Formula & Symmetry & Case & measured & Functional & Result \\
\hline
CuMg2AlSe4 & Pmn21 & (110) surface, atoms: as cut, against: water & - & r2SCAN+rVV10 & semilocal ionisation energy 4.79 eV; semilocal electron affinity 2.76 eV \\
GaAl3SbAs3 & Pmm2, orthorhombic & H interstitial & - & the study of a defect (r2SCAN, against HSE06's band edges) & defect's formation energy in mid-gap, under the growth that favours it 1.53 eV \\
Fe7GaAl4 & P-3m1, trigonal & - & - & r2SCAN & volume 12.6 Å³ per atom \\
CrZr2O4(AsO4)2 & Pbcn & interstitial Cu & - & r2SCAN & volume that one added Cu atom takes up -5.9 Å³; change of the cell's net moment with one Cu atom added 1 μB \\
Li2TeS3 & P21/c, monoclinic & - & - & r2SCAN & formation energy -0.80 eV per atom \\
AlPO4 (aluminum phosphate) & P-421c, tetragonal & - & AlPO4 (phase not stated): optical gap 8.1 eV & HSE06 & computed band gap 7.30 eV \\
BaGa4O7 & P63/m & (10-11) surface & - & r2SCAN & surface energy 1.22 J/m² \\
AcW4Mo2N9 & Cmcm, orthorhombic & - & - & r2SCAN & bulk modulus 226 GPa \\
LiCuCdSiSe4 & I-4 & - & - & r2SCAN+rVV10 & computed band gap 1.38 eV \\
Ag3TaS4 & P-43m & - & - & HSE06 & computed band gap 2.71 eV \\
SnGe3As4 & P-6m2 & - & - & r2SCAN+rVV10 & density 5.18 g/cm³; cohesive energy 3.50 eV/atom; states at Fermi level 0.04 per eV per atom \\
La2AlRuO6 & P21/c, monoclinic & - & - & r2SCAN & formation energy -2.98 eV per atom \\